Computed values

HSE06 gives N substituting for O in bixbyite diindium trioxide (charge +2, spin 1/2, about C1 symmetry, nucleus: In with 5 O at 2.14 to 2.19 Å and 1 N at 2.29 Å, 2.29 Å from the atom with the most spin) a ¹¹⁵In nuclear quadrupole coupling constant of 125 MHz, a nuclear quadrupole coupling asymmetry η of 0.52, a spin density integrated over the atom's Voronoi cell of -0.002 electrons, an atomic s spin population ρs (PAW sphere) of -0.004 electrons, a l = 1 component of the spin population in the atom's PAW sphere of -0.002 electrons and a d-orbital spin population in the atom's PAW sphere of 0.002 electrons.